Compound & Symmetry & System & Theory & Remark & Result \\
\hline
Na3FeO4 & Pmn21 & -0.8% biaxial strain in the (001) plane & mBJ & - & computed E$_{gap}$ 2.18 eV \\
fcc scandium dihydride & - & +3% (001) biaxial strain, out-of-plane dimension fixed & PET-OMAD-S (machine-learned potential) & without LO-TO splitting & ω$_{max}$(Γ) 1133 cm-1 \\
ordered Mo$_{0.5}$W$_{0.5}$B$_{4}$ & C2/m, monoclinic & +2.4% [001] uniaxial strain & GGA-PBEsol & - & maximum distance from B to its first-shell neighbors 1.951 angstrom; ⟨ε$_{⊥}$⟩ -0.443 % \\
Cd2Hg3ZnTe6 & P3m1 & P3m1 order with 20% unlike pairs & r²SCAN & - & a 4.595 angstrom; c-axis length 22.51 angstrom; density 6.687 g/cm^3; ⟨d$_{NN}$⟩ 2.793 angstrom \\
O$_{4}$TaV & P$\bar{4}$m2, tetragonal & under 2.5 GPa pressure & SevenNet-l3i5 (machine-learned potential) & - & V/N 10.1 A^3/atom \\
Ge3Si3N8 & C2 & -2.4% uniaxial strain along [001] & HSE06@PBE & - & computed E$_{g}$ (direct) 4.794 eV \\
SSe$_{3}$SnV & P3m1, trigonal & - & PBE+D3(BJ) & - & V/N 21.6 A^3/atom \\
NiCrO$_{4}$ (nickel chromate) & Cmcm, orthorhombic & ε$_{biax}$ = -0.8% in the (001) plane & MACE-MPA-0 (machine-learned potential) & - & strain energy E$_{s}$ 0.777 meV/atom; mean in-plane stress (negative in compression) -1.264 GPa \\
rock-salt SrS & Fm-3m & at 1.5 GPa & TPSS & - & m$_{h}$* (harmonic average over directions) 0.531 m0 \\
SnGeSi4N8 & Pm & +0.8% biaxial strain in the (001) plane & GFN1-xTB (tight binding) & - & conduction-band effective mass 1.45 m0 \\
O$_{3}$PTi & - & 2D form & WC & - & magnetization M 0.19 Bohr magnetons per atom \\
C$_{2}$N$_{3}$Nb$_{5}$ & R$\bar{3}$m, rhombohedral & ε$_{biax}$ = +0.5% in the (10$\bar{1}$0) plane & GGA-PBE & doubtful & density of states within about 0.2 eV of the Fermi energy 0.411 states/eV per atom \\
BaBr$_{3}$Cs & Pnma, orthorhombic & - & r²SCAN & - & V/N 41.8 A^3/atom \\
TaMo3N4 & R-3m & - & PET-OMat-S (machine-learned potential) & - & formation enthalpy -0.32 eV/atom \\
ordered MoS$_{1.5}$Te$_{0.25}$Se$_{0.25}$ & - & 2D form, +3% in-plane biaxial strain & GGA-PBE & doubtful & electron affinity χ 4.72 eV \\
GeTe (germanium telluride) & - & 2D form, -3% in-plane biaxial strain & SCAN & - & VBM depth below vacuum 3.63 eV \\